formula & space group & system & theory & energy of formation [eV] \\
\hline
Cd$_{6}$S$_{5}$Se & No. 156 & neutral sulfur-site vacancy (V$_{S}$) (site 1 of 5), 36-atom cell, from the pure elements & DFT (PBEsol) & 2.80 \\